Computed values

[r²SCAN+rVV10] NH4NbO(C2O4)2·4H2O (space group P21/m): heat of formation = -1.23 eV atom⁻¹
[r²SCAN+rVV10] TlPb2InBr6 (space group R3): heat of formation = -0.92 eV atom⁻¹
[r²SCAN] Ni4ZnGa (space group C2/m): heat of formation = -0.18 eV atom⁻¹
[r²SCAN] Ca2Ni7InP3 (space group I-4m2): heat of formation = -0.66 eV atom⁻¹
[r²SCAN+rVV10] Rb2Np2TiS6 (space group C2/m): heat of formation = -1.79 eV atom⁻¹
[r²SCAN] Ca3Ni2Si4 (space group C2/m): heat of formation = -0.59 eV atom⁻¹
[r²SCAN] RbAcW2O8 (space group C2/m): heat of formation = -2.78 eV atom⁻¹
[r²SCAN] Y2RuAg (space group P4/mmm): heat of formation = -0.31 eV atom⁻¹
[r²SCAN+rVV10] CoNb2Se6 (space group C2/m): heat of formation = -0.73 eV atom⁻¹
[r²SCAN] Ca2LaS3 (space group Immm): heat of formation = -2.39 eV atom⁻¹
[r²SCAN+rVV10] CsNaAg2Po2 (space group P-3m1): heat of formation = -0.56 eV atom⁻¹
[r²SCAN] Li12PuN6 (space group R-3): heat of formation = -0.64 eV atom⁻¹
[r²SCAN] Ba3Pt4Zn7 (space group C2/m): heat of formation = -0.58 eV atom⁻¹
[r²SCAN] Y2V4Si3C3 (space group C2/c): heat of formation = -0.62 eV atom⁻¹
[r²SCAN] SrCaSn4 (space group F-43m): heat of formation = -0.40 eV atom⁻¹
[r²SCAN] Am2GeMoO8 (space group I-4): heat of formation = -2.62 eV atom⁻¹